aqueous conversion of [Hf(C2H3O2)(OH)2(H2O)4]⁺ (distorted dodecahedral, singlet, ligand bound by 2 carboxyl O) to [Hf(C2H3O2)(OH)2(H2O)3]⁺ (octahedral, singlet, ligand bound by 1 carboxyl O), balanced by liquid water; ligand, in any protonation state: acetate by LC-ωPBE-D3(BJ)/SMD//B3LYP-D4 with no outer waters (remark: not checked against measurements) → standard free energy change ΔG° at 25 °C -14.9 kJ/mol
Pt(111) (clean surface), ordered monolayer of the phosphonic acid C11H25O4P (R-PO(OH)2 → RPO3H* + ½ H2, R = 11-hydroxyundecyl), packing density 3.75 molecules/nm², 1 per supercell by r²SCAN+rVV10 on rev-vdW-DF2 geometries (remark: not checked against measurements) → ΔE_rxn per molecule (vs uncoated surface + gas, negative if favourable) -2.00 eV, φ (uncoated substrate) 5.84 eV
extra O atom at an interstitial site near the amorphous Al₂O₃/amorphous InGa₃Zn₂O₈ interface, site 0.2 Å deep on the a-Al₂O₃ side of interface 1, coordination 1 Ga + 1 O for q = +1, 2 Ga + 1 Zn for q = -2 by HSE06 (remark: one site in one model; this method missed its lab check) → ε(+1/0) − E_VBM, a-InGa₃Zn₂O₈ 1.75 eV, (+1/0) charge transition level below the CBM of amorphous InGa₃Zn₂O₈ 1.12 eV, ε(+1/0) − E_VBM, a-Al₂O₃ 1.48 eV, (+1/0) charge transition level below the CBM of amorphous Al₂O₃ 3.96 eV
HCO on Ru(101̄5) with 2.2 TMM nm⁻² preadsorbed, 1.35 nm² cell, tmm: trimethylenemethane by rev-vdW-DF2 (remark: the layer has a lower arrangement that the search missed; the search may have missed a lower arrangement of the layer) → Bader charge on the adsorbate (net) -0.79 e, change in work function due to adsorption 0.04 eV, highest adsorbate normal-mode frequency (harmonic approximation) 2871 1/cm
CaF₂ in Fm3̄m, palladium in an interstitial position by HSE06 (remark: a lower state may be missing; this method missed its lab check on levels) → zero-phonon line for hole capture in charge state 0 5.24 eV, lattice relaxation energy for hole capture by the 0 charge state 1.80 eV, mean phonon energy ħω for hole capture at q = 0 48 meV, lower limit of the Huang-Rhys parameter for hole capture at q = 0 37.9, classical hole capture barrier (q = 0) 1.64 eV, PL peak position for radiative hole capture by the 0 charge state 3.44 eV
hydrogen-covered (111) surface of silicon, reaction SnH4(g) + H* → SnH3* + H2(g) (exchange with a surface group; the molecule's Sn atom gives one of its own H atoms to the leaving group, and takes the surface's) at a surface Si atom, simulation cell of area 1.15 nm² by HSE06-D3(BJ)//r²SCAN+rVV10 (remark: not checked against measurements) → ΔE‡ relative to the adsorbed reactants 2.09 eV, TS energy relative to isolated reactants 1.84 eV, reverse energy barrier from the product state before desorption 2.48 eV, effective barrier with desorption included (largest climb from any state to a later one along the reaction path) 2.09 eV
In–N bond breaking in InCl₂(H₂O)-NHIn(OH)₂(H₂O) (InN model cluster) by H₂O₂(aq) with its O–O bond retained, 3 additional explicit water molecules, 1 M etchant, pathway in which the metal first binds the incoming group by PBE0-D3(BJ)/SMD//B3LYP-D4 (remark: this method missed its lab check; the metal has fewer neighbors than in many solids, so may react far more easily than its film; the metal may hold too few waters; ωB97M-V's barriers on metals are below measured ones; forms with a further bridge, which can be much lower, were left out) → overall free-energy barrier ΔG‡ (25 °C, largest climb from the reactants or any earlier minimum) 66.3 kJ/mol, log₁₀(k_TST/s⁻¹) per bond (25 °C, [etchant] = 1 M) 1.2
amorphous InGaZnO₄, O atom (bonded to 2 In, 1 Ga and 1 Zn; 2.81 Å from the defect) at an O vacancy holding one H (charge -1; as H on metal; the missing O was bonded to 1 In and 2 Ga; nearest metals Ga at 1.7 Å, Ga at 1.8 Å, In at 2.4 Å, Zn at 2.8 Å and Zn at 3.2 Å) by LAK on r²SCAN geometries (remark: such values missed their lab check; a learned potential made the glass; metals trap two of the electrons, and in HSE06 such forms are almost never as stable as charge +1) → C_Q(¹⁷O) 4.54 MHz
polar o-ZrO₂ co-doped on the cation sublattice with La (6.25%) and Nb (6.25%), (001) film, 0% biaxial strain, Zr₂₈La₂Nb₂O₆₄ SQS cell, homogeneous polarization switching via Pbcm with O crossing the cation planes by r²SCAN (remark: the same calculation in r2SCAN+rVV10 missed its lab check; real films switch at far lower fields) → intrinsic Ec from the steepest slope of the path (forward) 14.2 MV/cm, intrinsic coercive field from the maximum slope of the switching path, backward 13.7 MV/cm
gaseous CrCp(CO)2, name: dicarbonyl(cyclopentadienyl)chromium by ωB97M-V//ωB97X-D3(BJ) (remark: not checked against measurements; a ground state's spin is unsure; spin-contaminated) → adiabatic electron affinity 0.93 eV
tetragonal TiSrO₃, technetium atom occupying a titanium lattice site, M_tot = 2 μ_B at q = +1, M_tot = 3 μ_B at q = 0 by HSE06 (remark: depends on the cell's size; may include a distortion of the host itself) → configuration coordinate displacement ΔQ for the +1/0 transition 1.49 amu^½ Å, max. atomic displacement, +1/0 0.09 Å
CoSi2 in Fm-3m, randomly placed Zn atoms on Co sites, 2.9 per 100 lattice sites, or 9% of the Co sites by PBEsol → minimum interatomic distance r_min for Zn-Zn pairs 3.79 Å, d_min(Zn–Co) 3.73 Å, d_min(Zn–Si) 2.40 Å, minimum interatomic distance r_min for Co-Co pairs 3.75 Å, d_min(Co–Si) 2.23 Å, minimum interatomic distance r_min for Si-Si pairs 2.54 Å
monoclinic ZrO2 in P21/c, Mo on Zr's site, charge +1, spin 1/2, about C1 symmetry, nucleus: O with 1 Mo at 1.93 Å and 2 Zr at 2.15 to 2.24 Å, 1.93 Å from the atom with the most spin by HSE06 → isotropic hyperfine parameter a for ¹⁷O 0.35 MHz, anisotropic part b of the ¹⁷O hyperfine interaction (A∥ = a_iso + 2b) -6.60 MHz, oxygen-17 quadrupole coupling constant (QCC) -3.13 MHz, EFG asymmetry parameter η 0.39, Voronoi spin population of the atom 0.030 electrons, p contribution to the site's PAW-sphere spin magnetisation 0.012 electrons
diamond (C), tin-carbon pair (Sn_C–Cᵢ), energetically preferred configuration in each charge state by DD-r²SCAN (remark: depends on the cell's size) → relaxation volume in charge state +1 with the Fermi level at the valence band maximum 26.4 Å3, relaxation volume in charge state +1 with the Fermi level at the conduction band minimum 27.2 Å3, lower bound over defect orientations of the formation energy change per unit tensile biaxial strain in the (001) plane, charge +1, Fermi level at VBM -1539 meV/%, (dE_f/dε_∥)_max over orientations, (001) biaxial strain, tension positive, q = +1, EF = E_VBM -1054 meV/%, strain sensitivity of the defect formation energy under [110] uniaxial tensile stress, signed minimum over orientations (q = +1, Fermi level at VBM) -889 meV/%, max. dE_f/dε over orientations (uniaxial stress ∥ [110], tensile ε > 0, q = +1, EF = E_VBM) -500 meV/%
an O vacancy near the interface of La-doped HfO2/SiO2 on Si(001), 1.0 Å into the amorphous HfO2 from interface 2, the first interface of SiO2 with HfO2, total charge +1, reaction: H in the O vacancy → the vacancy + H on a nearby anion by HSE06 (remark: one path at one site in one model; an end point may not be fully relaxed; may include a change elsewhere in the stack; not checked against measurements) → reverse activation energy 0.66 eV
cubic Y₂O₃, nickel atom occupying an yttrium lattice site, charge state +1, at the Y site with 6 O neighbors at 2.28 Å by r²SCAN → average Bader charge of 6 O atoms 2.0 Å from the defect center -1.25 e, average Bader charge of 6 Y atoms 3.4 Å from the defect center 2.20 e, average Bader charge of 4 Y atoms 4.0 Å from the defect center 2.20 e
rutile SnO2 in P42/mnm, Ta on Sn's site next to a vacancy of Sn, charge -2, spin 1/2, about C1 symmetry, nucleus: O with 2 Sn at 2.07 to 2.10 Å, with the most spin by HSE06 → principal component of A(¹⁷O) with the smallest absolute value 81.6 MHz, principal component of A(¹⁷O) with the second-largest magnitude 85.7 MHz, ¹⁷O principal hyperfine coupling constant (largest in magnitude) -317 MHz, core contribution to the ¹⁷O Fermi contact term 114 MHz
initial complex formed between RhCl(CO) and HBr in the gas phase before the oxidative-addition step that yields RhHBrCl(CO), triplet state by ωB97X-D3(BJ) → Br-H bond length (bond that breaks during the reaction) 1.46 Å, Mayer bond order of the Br–H bond broken in the reaction 0.86, Rh-Br internuclear distance for the bond formed in going from reactants to products 2.75 Å, Rh-Br Mayer bond order (bond formed by the reaction) 0.36, Rh-H internuclear distance for the bond formed in going from reactants to products 2.67 Å, Rh-H Mayer bond order (bond formed by the reaction) 0.00
Au(111) (clean surface), ordered monolayer of the amine C10H6F17N (R-NH2 → RNH2*, R = 1H,1H,2H,2H-perfluorodecyl), packing density 2.75 molecules/nm², 1 per supercell by optB88-vdW on rev-vdW-DF2 geometries (remark: not checked against measurements; without the herringbone reconstruction) → ΔE_rxn per molecule (vs uncoated surface + gas, negative if favourable) -1.84 eV
SiO₂ film on (11̄00)-oriented 4H-SiC, C atom (bonded to 1 C at 1.51 Å and 3 Si at 1.94 to 1.98 Å; bonded to the added C; 1.1 Å into the 4H-SiC from the interface) at interstitial C (charge +1; spin moment 1 μB; 0.9 Å into the 4H-SiC from the interface) in a stack by HSE06 ΔSCF (remark: atoms' shifts narrowly missed their lab check; one small model of the interface; the mean of any spin-split line; includes a wider rearrangement of the stack; atoms move off their sites) → C 1s chemical shift relative to the same atom in the absence of the defect 1.60 eV
Hf–N bond cleavage in Hf(OH)₃-NHHf(OH)₃ (a cluster model of the oxidized hafnium nitride surface) by F⁻ in aqueous solution, 3 additional explicit water molecules, 1 M etchant, pathway in which the metal first binds the incoming group by r²SCAN-D4/SMD//B3LYP-D4 (remark: this method missed its lab check; the metal has fewer neighbors than in many solids, so may react far more easily than its film; the metal may hold too few waters; ωB97M-V's barriers on metals are below measured ones; forms with a further bridge, which can be much lower, were left out) → overall free-energy barrier ΔG‡ (25 °C, largest climb from the reactants or any earlier minimum) 58.0 kJ/mol, log₁₀(k_TST/s⁻¹) per bond (25 °C, [etchant] = 1 M) 2.6
low-cristobalite SiO₂(101) with 4.9 single silanol groups per square nanometre, reaction Co(CO)3(NO) → Co(CO)2(NO)* + CO (neutral ligand's displacement), surface supercell of 1.63 nm² by transition-state theory on ωB97M-V//r²SCAN+rVV10 (remark: not checked against measurements; its electronic state is in doubt) → decadic logarithm of the rate per available site in 1/s, from the gas phase over the barrier, at 1 Torr and 100 °C -6.0, decadic logarithm of the rate per available site in 1/s, from the gas phase over the barrier, at 1 Torr and 200 °C -4.4, decadic logarithm of the rate per available site in 1/s, from the gas phase over the barrier, at 1 Torr and 300 °C -3.3, decadic logarithm of the rate per available site in 1/s, from the gas phase over the barrier, at 1 Torr and 400 °C -2.5, common logarithm of the rate constant in s⁻¹ for the adsorbed reactant to cross the barrier at 100 °C 0.0, common logarithm of the rate constant in s⁻¹ for the adsorbed reactant to cross the barrier at 200 °C 2.8
SF₆ on clean Al(111), coverage 0.91 per nm², reacted: split into SF3 (unbound) and 3 × F (on Al), 3 S-F bonds opened by rev-vdW-DF2 (remark: the same calculation in r2SCAN+rVV10 missed its lab check; other products may be lower) → ΔE_ads, reactive, from the gas phase (exothermic < 0) -5.33 eV
rhombohedral AlLaO₃ in R3̄c, nickel atom occupying an aluminum lattice site, M_tot = 1 μ_B at q = 0, M_tot = 2 μ_B at q = -1 by HISS (remark: such values missed their lab check) → PL FWHM (0 K, electron capture, initial charge 0) 0.66 eV